triamminetrichlororhodium(III) [P21/m] by r2SCAN+rVV10 -> electron density of states mass 6.2 m_e, effective density of conduction states at 300 K 3.9e+20 per cm³, distance to the next conduction band 0.00 eV, hole mass 5.0 m_e, hole density of states mass 6.1 m_e, effective density of valence states at 300 K 3.8e+20 per cm³
AgCa2O3 [C2/m] by r²SCAN -> electron density of states mass 2.9 m_e, effective density of conduction states at 300 K 1.2e+20 per cm³, distance to the next conduction band of its spin 3.44 eV, hole mass 0.50 m_e, hole density of states mass 2.9 m_e, effective density of valence states at 300 K 1.3e+20 per cm³